Simulation summary

compound; symmetry; functional; result; lab value
Co4HfNbSi4; Cmmm; PET-OMat-S (machine-learned potential); "shear modulus (VRH average) 97.87 GPa; modulus of elasticity (Hill average) 251.0 GPa; Poisson's ratio (Hill) 0.282; vL (polycrystal) 6.416 km s⁻¹; transverse acoustic velocity vT in polycrystalline form 3.533 km s⁻¹; Debye temperature from elastic constants 497.0 K"; -
Fe3 Ir1 Ni1 Pt3; P2/m; MACE-MPA-0 (machine-learned potential); "shear modulus (VRH average) 100.2 GPa; modulus of elasticity (Hill average) 261.6 GPa; Poisson's ratio (Hill) 0.306; vL (polycrystal) 4.891 km s⁻¹; transverse acoustic velocity vT in polycrystalline form 2.586 km s⁻¹; Debye temperature from elastic constants 357.8 K"; -
Co2 Fe2 Ni3; I4mm; PET-OMat-S (machine-learned potential); "shear modulus (VRH average) 76.57 GPa; modulus of elasticity (Hill average) 197.6 GPa; elastic constant C11 298.6 GPa; elastic constant C12 44.72 GPa; elastic constant C13 124.5 GPa; elastic constant C33 230.4 GPa"; -
Ag2AlInTe4; I-4; PET-OMat-S (machine-learned potential); "shear modulus (VRH average) 14.63 GPa; modulus of elasticity (Hill average) 38.98 GPa; elastic constant C11 51.39 GPa; elastic constant C12 33.07 GPa; elastic constant C13 32.82 GPa; elastic constant C33 49.03 GPa"; -
O8 Pb1 V3; Cmmm; MACE-MPA-0 (machine-learned potential); "shear modulus (VRH average) 81.79 GPa; modulus of elasticity (Hill average) 214.6 GPa"; -
Al1 Co1 Nb2; F-43m; MACE-MPA-0 (machine-learned potential); "shear modulus (VRH average) 11.85 GPa; modulus of elasticity (Hill average) 34.67 GPa; elastic constant C11 194.5 GPa; elastic constant C12 140.0 GPa; elastic constant C44 6.26 GPa; Poisson's ratio (Hill) 0.464"; -
ordered Ga0.5Al0.5Sb; R3m; PBEsol; "shear modulus (VRH average) 30.03 GPa; modulus of elasticity (Hill average) 75.71 GPa; elastic constant C11 97.87 GPa; elastic constant C12 32.75 GPa; elastic constant C13 27.27 GPa"; -
ordered Hf0.5Zr0.5O2; P21/m; PBEsol; "shear modulus (VRH average) 72.26 GPa; modulus of elasticity (Hill average) 193.0 GPa; Poisson's ratio (Hill) 0.336; vL (polycrystal) 5.901 km s⁻¹; transverse acoustic velocity vT in polycrystalline form 2.936 km s⁻¹"; -
Sn3Si5; R3m; PET-OMAD-S (machine-learned potential); "shear modulus (VRH average) 29.94 GPa; modulus of elasticity (Hill average) 77.57 GPa; elastic constant C11 109.3 GPa; elastic constant C12 43.13 GPa; elastic constant C13 35.94 GPa; elastic constant C33 120.0 GPa"; -
Hf1 N4 Nb2 Ta1; Pmm2; PET-OMat-S (machine-learned potential); "shear modulus (VRH average) 161.4 GPa; modulus of elasticity (Hill average) 413.5 GPa; Poisson's ratio (Hill) 0.281; vL (polycrystal) 6.848 km s⁻¹; transverse acoustic velocity vT in polycrystalline form 3.779 km s⁻¹; Debye temperature from elastic constants 563.0 K"; -
ordered GaAs0.75P0.25; P-43m; PBEsol; "shear modulus (VRH average) 45.48 GPa; modulus of elasticity (Hill average) 113.0 GPa; elastic constant C11 115.5 GPa; elastic constant C12 51.69 GPa; elastic constant C44 57.68 GPa"; -
Cu2 In1 O4 Sc1; P-3m1; PBE; "shear modulus (VRH average) 41.39 GPa; modulus of elasticity (Hill average) 112.1 GPa; elastic constant C11 182.6 GPa; elastic constant C12 67.54 GPa; elastic constant C13 94.72 GPa"; -
Bi1 Sb1 Se3; R3m; PBE+D3(BJ); "shear modulus (VRH average) 25.29 GPa; modulus of elasticity (Hill average) 62.76 GPa; elastic constant C11 89.92 GPa; elastic constant C12 24.62 GPa; elastic constant C13 25.58 GPa; elastic constant C33 47.59 GPa"; -
Li6 Se8 Si1 W1; P-42m; PET-OMAD-S (machine-learned potential); "shear modulus (VRH average) 2.89 GPa; modulus of elasticity (Hill average) 7.82 GPa; elastic constant C11 21.02 GPa; elastic constant C12 3.26 GPa; elastic constant C13 2.08 GPa; elastic constant C33 21.90 GPa"; -
wurtzite AlP; -; LDA; "shear modulus (VRH average) 47.70 GPa; modulus of elasticity (Hill average) 121.3 GPa; elastic constant C11 158.8 GPa; elastic constant C12 60.33 GPa; elastic constant C13 44.40 GPa"; -
As1 Nb4 P5 Ta2; Imm2; PET-OMAD-S (machine-learned potential); "shear modulus (VRH average) 95.33 GPa; modulus of elasticity (Hill average) 243.3 GPa"; -
CuPt-ordered InGaP2; R3m; r²SCAN; "shear modulus (VRH average) 42.99 GPa; modulus of elasticity (Hill average) 108.4 GPa; elastic constant C11 137.8 GPa; elastic constant C12 45.58 GPa; elastic constant C13 39.06 GPa"; -
C1 Ge3; P-4m2; GFN1-xTB (tight binding); "shear modulus (VRH average) 49.30 GPa; modulus of elasticity (Hill average) 126.7 GPa; elastic constant C11 179.9 GPa; elastic constant C12 51.35 GPa; elastic constant C13 67.88 GPa; elastic constant C33 150.1 GPa"; -
As1 Ga1 In1 P1; Pmm2; MACE-MPA-0 (machine-learned potential); "shear modulus (VRH average) 28.99 GPa; modulus of elasticity (Hill average) 75.54 GPa"; -
cubic perovskite PbTiO3; -; optB88-vdW; "shear modulus (VRH average) 92.76 GPa; modulus of elasticity (Hill average) 236.1 GPa; elastic constant C11 283.5 GPa; elastic constant C12 118.2 GPa; elastic constant C44 100.2 GPa"; "C11 = 234 GPa (cubic paraelectric, 783 K), C44 = 62 GPa (cubic paraelectric, 783 K); PbTiO3 (P4mm): Young's modulus = 81 GPa (298 K)"
Ru4GeSn3; R3; PET-MAD-S 1.6 (machine-learned potential); "shear modulus (VRH average) 62.36 GPa; modulus of elasticity (Hill average) 162.9 GPa; elastic constant C11 227.5 GPa; elastic constant C12 97.68 GPa; elastic constant C13 90.11 GPa; elastic constant C33 249.0 GPa"; -
ordered Si0.5Ge0.5; R-3m; Tersoff (force field); "shear modulus (VRH average) 55.70 GPa; modulus of elasticity (Hill average) 137.5 GPa; elastic constant C11 169.7 GPa; elastic constant C12 48.97 GPa; elastic constant C13 39.87 GPa; elastic constant C33 178.4 GPa"; -
Al2 Ru1; I4/mmm; PET-OMat-S (machine-learned potential); "shear modulus (VRH average) 107.6 GPa; modulus of elasticity (Hill average) 265.8 GPa; elastic constant C11 277.4 GPa; elastic constant C12 117.2 GPa; elastic constant C13 116.9 GPa; elastic constant C33 250.3 GPa"; -
C1 N3 Ta2 Ti2; Pmm2; PET-MAD-S 1.6 (machine-learned potential); "shear modulus (VRH average) 154.1 GPa; modulus of elasticity (Hill average) 389.1 GPa; Poisson's ratio (Hill) 0.263; vL (polycrystal) 6.797 km s⁻¹; transverse acoustic velocity vT in polycrystalline form 3.856 km s⁻¹; Debye temperature from elastic constants 587.6 K"; -
CdZn3S4; P-43m; Stillinger-Weber (force field); "shear modulus (VRH average) 35.67 GPa; modulus of elasticity (Hill average) 93.93 GPa; elastic constant C11 123.1 GPa; elastic constant C12 66.64 GPa; elastic constant C44 41.71 GPa"; -
AuInTe2; P3m1; PET-OMat-S (machine-learned potential); "shear modulus (VRH average) 8.97 GPa; modulus of elasticity (Hill average) 24.76 GPa; elastic constant C11 61.09 GPa; elastic constant C12 41.59 GPa; elastic constant C13 15.05 GPa; elastic constant C33 53.34 GPa"; -
Co3 Cr1; R-3m; PET-OMat-S (machine-learned potential); "shear modulus (VRH average) 93.64 GPa; modulus of elasticity (Hill average) 235.5 GPa; elastic constant C11 309.9 GPa; elastic constant C12 114.7 GPa; elastic constant C13 57.40 GPa; elastic constant C33 379.2 GPa"; -
CuAu-ordered GaSb0.5As0.5; P-4m2; PBE; "shear modulus (VRH average) 32.60 GPa; modulus of elasticity (Hill average) 81.08 GPa; elastic constant C11 100.6 GPa; elastic constant C12 20.37 GPa; elastic constant C13 36.96 GPa; elastic constant C33 84.20 GPa"; -
ordered Ge0.75Sn0.25; P-4m2; MACE-MPA-0 (machine-learned potential); "shear modulus (VRH average) 25.42 GPa; modulus of elasticity (Hill average) 66.39 GPa; elastic constant C11 93.60 GPa; elastic constant C12 30.67 GPa; elastic constant C13 45.84 GPa; elastic constant C33 81.05 GPa"; -
Pt2Ru2GeSi3; Pm; PET-OMat-S (machine-learned potential); "shear modulus (VRH average) 84.56 GPa; modulus of elasticity (Hill average) 220.0 GPa; Poisson's ratio (Hill) 0.301; vL (polycrystal) 5.308 km s⁻¹; transverse acoustic velocity vT in polycrystalline form 2.833 km s⁻¹; Debye temperature from elastic constants 384.1 K"; -
Al1 Cu1 O2; R3m; rigid-ion Morse (force field); "shear modulus (VRH average) 45.81 GPa; modulus of elasticity (Hill average) 127.9 GPa; elastic constant C11 313.5 GPa; elastic constant C12 165.3 GPa; elastic constant C13 147.1 GPa; elastic constant C33 300.8 GPa"; -
Al6 Ga1 Sb7; R3m; MACE-MPA-0+D3(BJ) (machine-learned potential); "shear modulus (VRH average) 25.61 GPa; modulus of elasticity (Hill average) 67.37 GPa; elastic constant C11 100.9 GPa; elastic constant C12 43.87 GPa; elastic constant C13 37.51 GPa; elastic constant C33 107.1 GPa"; -